Computed values

| formula | space group | system | functional | remark | result |
|---|---|---|---|---|---|
| non-crystalline HfO2 | - | one He atom, static structure, most stable location in one simulation box, center-to-nearest-atom distance in undisturbed glass: 2.31 Å, shortest contact: He···O 2.39 Å | r2SCAN+rVV10 | a learned potential made the glass | guest harm. vib. freq. (highest, glass fixed) 440 1/cm; harmonic vibrational frequency of the guest's 2nd highest mode with the glass atoms frozen 230 1/cm; harmonic vibrational frequency of the guest's 3rd highest mode with the glass atoms frozen 110 1/cm |
| (0001) face of beta-Si3N4 carrying 6.0 NH2 sites and 6.0 NH sites per nm² | - | band of the N-H stretch of weakly hydrogen-bonded NH bonded to two Si (one mode per cell) at the reacting site after the step N-H* + MoF6 → N-MoF5* + HF, slab model with a cell area of 1.5 nm² | rev-vdW-DF2 | not checked against measurements; the product may have lower forms | IR intensity per cell with the field normal to the surface 14 km/mol |
| 3C-carborundum | - | Sn dopant on a Si site (SnSi), neutral charge state | HSE06 (partly with r2SCAN force constants) + T-matrix and Boltzmann transport | the same calculation in r2SCAN missed its lab check; may not be converged in the phonon mesh; rough, as it's largely extrapolated to long waves; from a small supercell, whose images affect the defect strongly | phonon heat conductivity for 1 × 10²¹ defects per cubic centimeter at 300 K 72.5 W/m·K |
| cubic molybdenum (Mo) | Im-3m | freestanding 1.1 nm (100) film, thickness: 7 atomic layers, top-side adsorbate: ordered F at 10.1 atoms/nm², temperature: 300 K, transport direction: [001] | r2SCAN | not checked against measurements; its moments are unsure; a lower magnetic state may have been missed | ballistic Landauer conductance per unit width at μ − EF = -0.2 eV 11.6 G₀/nm; ballistic Landauer conductance per unit width at μ − EF = -0.1 eV 12.0 G₀/nm; ballistic Landauer conductance per unit width at μ − EF = +0.1 eV 13.7 G₀/nm; ballistic Landauer conductance per unit width at μ − EF = +0.2 eV 13.6 G₀/nm |
| InGaZnO4 (amorphous, low density, 5.53 g/cm³) | - | Ga atom (bonded to 4 O; 3.67 Å from the defect) at interstitial H (charge -1; as H on metal; nearest metals Zn at 1.6 Å, Zn at 1.7 Å, In at 3.2 Å, In at 3.4 Å and Zn at 3.4 Å) | LAK on r2SCAN geometries | such values missed their lab check; a learned potential made the glass; usually not the lowest form at this charge | ⁷¹Ga quadrupolar coupling constant C_Q -22.9 MHz |
| gaseous Fe(CO)2(SMe2) | - | name: dicarbonyl(dimethyl sulfide)iron | ωB97M-V//ωB97X-D3(BJ) | not checked against measurements; a ground state's spin is unsure; spin-contaminated | AEA 0.58 eV |
| P solute at the fcc Cu Σ3 (112)[1-10] STGB | - | substitutional solute on the Cu site, 3.19 atoms nm⁻² | LAK + Landauer transport | the same calculation in r2SCAN missed its lab check on pure metals' clean boundaries; may not be converged | additional specific resistance due to the solute 0.278 fΩ m²; RA 0.387 fΩ m²; mean electron reflectance 30.4 %; conductance per area from the Landauer formula 0.7837 ×10¹⁵ S/m² |
| structurally rearranged fluorine-bearing amorphous SiO2 with 1.4 oxygen atoms per square nanometer each replaced by 2 F | - | in-plane supercell area: 1.45 nm2 | HSE06//r2SCAN+rVV10 | one patch of a glass that a learned potential made | change in the vacuum level from the unmodified surface, with potentials aligned deep in the slab 0.03 eV |
| tetragonal tungsten silicide (WSi2) | I4/mmm | Au dopant on a W site (AuW), chemical-potential range limited by precipitation of the pure elements or by vacancies forming spontaneously, without other compounds as competing phases | RPBE on r2SCAN geometries | not checked against measurements; may not be converged with the cell's size | solution energy of Au under W-rich conditions, relative to bulk Au 3.69 eV; solution energy of Au under Si-rich conditions, relative to bulk Au 2.78 eV |
| Rh(cyclo[CCHCHCHCH]) on the Rh(211) surface | - | - | RPBE//rev-vdW-DF2 | the same calculation in rev-vdW-DF2 missed its lab check | formation energy relative to Rh(s), CH4(g) and H2(g) 6.23 eV |
| hexagonal pentatitanium trisilicide (Ti5Si3) | P6_3/mcm | oxygen displaced off-center from the titanium lattice site, Ti sublattice, 4d sites | LAK + defect scattering theory | not checked against measurements; only the initial slope, as a whole at.% may add far less | direction-averaged residual resistivity per atomic percent in the dilute limit 122 μΩ cm per at.% |
| gas-phase dissociative electron attachment e⁻ + TeH(OEt) → Te(OEt) + H⁻ | - | - | ωB97M-V//ωB97X-D3(BJ) | not checked against measurements | reaction threshold energy from thermochemistry at 0 K 1.84 eV |
| CHF2CF2CHF2 → CHF2CFCHF2 + F (gas phase) | - | parent molecule: 1,1,2,2,3,3-hexafluoropropane | ωB97M-V//ωB97X-D3(BJ) | not checked against measurements | bond dissociation energy D_0 5.03 eV |
| monoclinic (P21/c) Hf0.5Zr0.5O2 with Ge on 3.12% of the cation sites | - | stress-free, one quasi-random Zr16Hf15GeO64 cell | r2SCAN+rVV10 | - | one third of the trace of the static dielectric tensor at fixed strain 18.6; lowest principal low-frequency permittivity at constant strain, electronic plus ionic 15.4; intermediate principal static κ at fixed strain 19.2; largest principal static dielectric constant at fixed strain 21.2 |
| pristine Ru(0001) | - | reaction RuO4 → RuO3* + O* at a full inhibitor layer of butyl(dimethylamino)dimethylsilane (bound by SiMe2(nBu)(NMe2) → SiC8H20N* + ½ H2; 1.9 per nm²), less one molecule per cell,, 1.57 nm² supercell, gas pressure 10 Pa | transition-state theory on optB88-vdW//r2SCAN+rVV10 | not checked against measurements; an unconfirmed saddle; with estimated vibrations | log10 of the reaction probability per impingement at T = 250 °C 0.0 |
| reaction Al(CH3)2(Cp)* → Al(CH3)(Cp)* + CH3* on Al-terminated RuAl(100) | - | - | harmonic transition-state theory on r2SCAN+rVV10//rev-vdW-DF2 | the same calculation in rev-vdW-DF2 missed its lab check on barriers | log10(kf/s⁻¹) at 200 °C 4.7; log10(kf/s⁻¹) at 300 °C 6.2; log10(kf/s⁻¹) at 400 °C 7.2; lg(k_rev/s⁻¹) at 300 °C, site-normalised, unit coverages 7.1; log10 of the reactive sticking coefficient at 300 °C -0.1 |